binary-encounter-Bethe (BEB) theory on G0W0 levels//ωB97X-D3(BJ) run on gaseous CH2(SiMe3)2, name: bis(trimethylsilyl)methane (remark: not checked against measurements) finished: k_iz (Maxwellian, T_e = 2 eV) = 6.1e-16 m³/s, k_iz (Maxwellian, T_e = 3 eV) = 5.6e-15 m³/s, k_iz (Maxwellian, T_e = 5 eV) = 3.9e-14 m³/s, k_iz (Maxwellian, T_e = 10 eV) = 2.1e-13 m³/s
binary-encounter-Bethe (BEB) theory on Hartree-Fock orbitals with an ωB97M-V threshold run on gaseous Ru(iPrCp)2, name: bis(isopropylcyclopentadienyl)ruthenium (remark: not checked against measurements) finished: k_iz (Maxwellian, T_e = 2 eV) = 2.2e-15 m³/s